DFT results

[PBEsol] La₂O₆PbTi (R3̄, rhombohedral): elastic Debye temperature = 330.8 K
[PBE] ordered AlP₀.₅Sb₀.₅ (P4̄m2, tetragonal): elastic Debye temperature = 367.8 K
[PBE] Al2NAs (P3m1): elastic Debye temperature = 451.7 K
[PBE] ordered Ga₁.₅In₀.₅O₃ (R3, rhombohedral): elastic Debye temperature = 512.1 K